Mg2CuAlS4 (No. 121) | PBEsol (remark: without LO-TO splitting) | highest zone-center phonon: 421 cm-1
MnRhNiAl (No. 47) | PBEsol (remark: without LO-TO splitting) | highest zone-center phonon: 356 cm-1
CoPdNi4 (No. 6) | EAM (force field) (remark: without LO-TO splitting) | highest zone-center phonon: 299 cm-1
Pb8SSe7 (P-6m2) | PET-OMat-S (machine-learned potential) (remark: without LO-TO splitting) | highest zone-center phonon: 179 cm-1
ScAu4Sn (F-43m) | SevenNet-0 (machine-learned potential) (remark: without LO-TO splitting) | highest zone-center phonon: 210 cm-1
antiperovskite Ba3SnO, +1.5% uniaxial strain along [001] | MACE-MPA-0 (machine-learned potential) (remark: without LO-TO splitting) | highest zone-center phonon: 134 cm-1
PuRu (No. 221), +0.8% uniaxial strain along [110] | PBEsol (remark: doubtful; without LO-TO splitting) | highest zone-center phonon: 124 cm-1
Ca8Pd (No. 225) | PET-OMat-S (machine-learned potential) (remark: without LO-TO splitting) | highest zone-center phonon: 198 cm-1
Hf3PN (No. 63) | SevenNet-l3i5 (machine-learned potential) (remark: without LO-TO splitting) | highest zone-center phonon: 524 cm-1
CuNbSe3 (C2/m) | MACE-MPA-0 (machine-learned potential) (remark: without LO-TO splitting) | highest zone-center phonon: 257 cm-1
PbZnTe2 (No. 160), -2% biaxial strain in the (0001) plane | rVV10 (remark: without LO-TO splitting) | highest zone-center phonon: 198 cm-1
SrSc2InGe (No. 107) | PET-OMAD-S (machine-learned potential) (remark: without LO-TO splitting) | highest zone-center phonon: 217 cm-1
MgCd2HgTe4 (No. 156) | PET-OMat-S (machine-learned potential) (remark: without LO-TO splitting) | highest zone-center phonon: 243 cm-1
ordered Al0.5Ga0.5N (No. 166) | SevenNet-0 (machine-learned potential) (remark: without LO-TO splitting) | highest zone-center phonon: 728 cm-1
Ca2Pt2Ga (Immm) | PBEsol (remark: without LO-TO splitting) | highest zone-center phonon: 227 cm-1
TaMoO5 (No. 51) | PET-MAD-S 1.6 (machine-learned potential) (remark: without LO-TO splitting) | highest zone-center phonon: 819 cm-1
Ba2MgRhO6 (No. 225) | SevenNet-l3i5 (machine-learned potential) (remark: not the ground state; without LO-TO splitting) | highest zone-center phonon: 611 cm-1
Ti2TaNi (P4/mmm) | MACE-MPA-0 (machine-learned potential) (remark: doubtful: it relaxed to a cell whose proportions differ from the given one's by over 8%; without LO-TO splitting) | highest zone-center phonon: 229 cm-1
Ga4P2AsSb (No. 156) | SevenNet-l3i5 (machine-learned potential) (remark: without LO-TO splitting) | highest zone-center phonon: 331 cm-1
Yb2FeH6 (Fm-3m) | PBEsol (remark: without LO-TO splitting) | highest zone-center phonon: 1755 cm-1
Be2Zn3SSe4 (No. 119) | PET-MAD-S 1.6 (machine-learned potential) (remark: without LO-TO splitting) | highest zone-center phonon: 546 cm-1
ordered LaAl0.75In0.25 (No. 12) | HSE06 (remark: without LO-TO splitting) | highest zone-center phonon: 291 cm-1
ScAgAlSn (No. 47) | HSE12s (remark: without LO-TO splitting) | highest zone-center phonon: 263 cm-1
SrCd2As2 (No. 164), +1.6% uniaxial strain along [0001] | PBEsol+D3 (remark: without LO-TO splitting) | highest zone-center phonon: 177 cm-1
Ba2RuZnN (P4/mmm) | SevenNet-0 (machine-learned potential) (remark: without LO-TO splitting) | highest zone-center phonon: 514 cm-1
CoNi5 (Cmmm) | SevenNet-l3i5 (machine-learned potential) (remark: without LO-TO splitting) | highest zone-center phonon: 308 cm-1
Fe4Pt4Ni (I4/mmm) | EAM (force field) (remark: without LO-TO splitting) | highest zone-center phonon: 271 cm-1
Ti6RuPd (Pm-3) | HSE12s (remark: without LO-TO splitting) | highest zone-center phonon: 313 cm-1
AuIn3Sb2Te2 (No. 115) | r2SCAN (remark: without LO-TO splitting) | highest zone-center phonon: 179 cm-1
Ni3PdPt4Ga4 (No. 8) | SevenNet-l3i5 (machine-learned potential) (remark: without LO-TO splitting) | highest zone-center phonon: 245 cm-1
HfFeMg4 (No. 216) | PBEsol (remark: not the ground state; without LO-TO splitting) | highest zone-center phonon: 485 cm-1
LiSc4Ru2 (No. 166) | r2SCAN (remark: without LO-TO splitting) | highest zone-center phonon: 406 cm-1